{"compound": "hexagonal La₁₀Sn₃Bi₃", "space_group": "P6̄2m", "method": "DFT (r2SCAN)", "field gradient Vzz (Sn) [×10²¹ V/m²]": 7.88, "field gradient's asymmetry (Sn)": 0.70, "field gradient Vzz (Bi) [×10²¹ V/m²]": 16.7, "field gradient's asymmetry (Bi)": 0.28, "quadrupole coupling size (Bi) [MHz]": 171, "highest NQR line (Bi) [MHz]": 28.3}
{"compound": "triclinic C₄H₁₄N₂O₇S₂Zn", "space_group": "P1̄", "method": "r2SCAN+rVV10", "elastic constant (C44) [GPa]": 12.8, "elastic constant (C55) [GPa]": 14.7, "elastic constant (C66) [GPa]": 11.5, "elastic constant (C14) [GPa]": -0.8, "elastic constant (C15) [GPa]": 1.3, "elastic constant (C16) [GPa]": 0.7}
{"compound": "V3RuIr6", "space_group": "P21/m", "system": "193Ir Mössbauer spectrum", "method": "DFT (r2SCAN)", "mean isomer shift against Ir metal [mm/s]": 0.91}
{"compound": "tetragonal ZrTi₂Ga₄", "space_group": "I4/mmm", "method": "DFT (r2SCAN)", "field gradient Vzz (Zr) [×10²¹ V/m²]": 8.79, "field gradient's asymmetry (Zr)": 0.00, "quadrupole coupling size (Zr) [MHz]": 37.4, "highest NQR line (Zr) [MHz]": 11.2, "field gradient Vzz (Ti) [×10²¹ V/m²]": -3.81, "field gradient's asymmetry (Ti)": 0.00}
{"compound": "orthorhombic Sc₃P₂", "space_group": "Pnma", "method": "DFT (r2SCAN)", "reflectance (450 nm) [%]": 36, "reflectance (550 nm) [%]": 29, "reflectance (633 nm) [%]": 30, "reflectance (650 nm) [%]": 32}
{"compound": "Y5Ru2Te2", "space_group": "Cmce", "method": "r2SCAN+rVV10", "interband ε2 (0.5 eV)": 44, "interband ε2 (0.75 eV)": 33, "interband ε2 (1 eV)": 26, "interband ε2 (1.25 eV)": 18, "interband ε2 (1.5 eV)": 15, "interband ε2 (2 eV)": 15}
{"compound": "triclinic C₁₆H₁₅ClN₄O₂", "space_group": "P1̄", "method": "r2SCAN+rVV10", "electrons per atom (filled shells, C 2p)": 2.6, "band centre from the valence band top (filled shells, C 2p) [eV]": -5.64, "electrons per atom (filled shells, H 1s)": 0.7, "band centre from the valence band top (filled shells, H 1s) [eV]": -5.94, "electrons per atom (filled shells, O 2p)": 4.6, "band centre from the valence band top (filled shells, O 2p) [eV]": -3.59}
{"compound": "HfNb2In", "space_group": "P4/mmm", "method": "DFT (r2SCAN)", "states at the Fermi level [per eV per atom]": 0.97}
{"compound": "orthorhombic K₃Au₅Tl", "space_group": "Imma", "method": "DFT (r2SCAN)", "states at the Fermi level [per eV per atom]": 0.27}
{"compound": "cubic K₂FeIO₆", "space_group": "Fm3̄m", "method": "DFT (r2SCAN)", "sizes of spin moments (with spin-orbit coupling, Fe) [μB]": 3.86}
{"compound": "tetragonal Sr₂SnBi₂", "space_group": "P4/mbm", "method": "hybrid DFT (HSE06)", "calculated band gap [eV]": 0.00}
{"compound": "monoclinic Li₂CrCl₄", "space_group": "C2/m", "method": "r2SCAN+U shifted to the HSE06 gap", "refractive index at 589 nm (at 33° from a)": 1.72, "refractive index at 589 nm (along b)": 1.76, "refractive index at 589 nm (at 36° from c)": 1.77}
{"compound": "rhombohedral BiMg₂RhO₆", "space_group": "R3", "method": "DFT (r2SCAN)", "mean Bader charge (Bi) [e]": 2.34, "mean Bader charge (Mg) [e]": 1.75, "mean Bader charge (Rh) [e]": 1.50, "mean Bader charge (O) [e]": -1.23}
{"compound": "triclinic AgCu(SeO₄)₂", "space_group": "P1̄", "method": "hybrid DFT (HSE06)", "calculated band gap [eV]": 1.91}
{"compound": "hexagonal Zr₆SnBi₂", "space_group": "P6̄2m", "system": "119Sn Mössbauer spectroscopy", "method": "DFT (r2SCAN)", "isomer shift against CaSnO3 or SnO2 (Sn) [mm/s]": 1.71, "quadrupole splitting (Sn) [mm/s]": 0.86, "field gradient Vzz (Sn) [×10²¹ V/m²]": -10.3, "field gradient's asymmetry (Sn)": 0.00}
{"compound": "orthorhombic Sc₂CoAs", "space_group": "Amm2", "method": "DFT (r2SCAN)", "volume [Å³/atom]": 17.7}
{"compound": "rhombohedral MgAl₂TiO₆", "space_group": "R3", "method": "r2SCAN + SOC", "valence spin splitting [meV]": 24, "conduction spin splitting [meV]": 7}
{"compound": "monoclinic Y₃Ga₄Si₂", "space_group": "C2/m", "method": "DFT (r2SCAN)", "mean interband ε2 from 800 to 2500 nm": 17}
{"compound": "rhombohedral La₂MgSnO₆", "space_group": "R3̄", "method": "hybrid DFT (HSE06)", "calculated least direct gap [eV]": 6.10, "calculated band gap with spin-orbit coupling [eV]": 5.99, "calculated least direct gap with spin-orbit coupling [eV]": 6.09}
{"compound": "trigonal LaHgTc₂O₈", "space_group": "P3̄m1", "method": "r2SCAN+rVV10", "states at the Fermi level per eV per atom of its element (La 5d)": 0.35, "states at the Fermi level per eV per atom of its element (La 4f)": 0.080, "states at the Fermi level per eV per atom of its element (Hg 5d)": 0.002, "states at the Fermi level per eV per atom of its element (Tc 4d)": 1.15, "states at the Fermi level per eV per atom of its element (O 2p)": 0.25}
{"compound": "hexagonal Hf₃FeAl₃Si₂", "space_group": "P6̄2m", "method": "DFT (r2SCAN)", "electrons per atom (filled shells, Si 3p)": 3.0, "band centre from the Fermi level (filled shells, Si 3p) [eV]": -4.07}
{"compound": "tetragonal ScNiRhGe₃", "space_group": "I4/mmm", "method": "DFT (r2SCAN)", "absorption of a small sphere in water (400 to 700 nm) [μm²/μm³]": 14, "absorption of a small sphere in water (700 to 1350 nm) [μm²/μm³]": 5.0}
{"compound": "IrV3O9", "space_group": "C2/c", "method": "r2SCAN+U", "mean electron effective mass [m_e]": 2.70}
{"compound": "LaTaNbIr2", "space_group": "I-4m2", "method": "DFT (r2SCAN)", "permittivity at 633 nm (ε1)": 7.7, "permittivity at 633 nm (ε2)": 23}